First-principles data

| Crystal | Symmetry | Case | Theory | Result |
|---|---|---|---|---|
| cubic Cu₇Ge | Fm3̄m | +2.25% shear strain between [110] and [001] | WC | density of states within about 0.2 eV of the Fermi level 0.277 states/eV per atom |
| BaCo2Ge2 | I4/mmm | - | MACE-MPA-0 (machine-learned potential) | volume 20.4 Å³ per atom |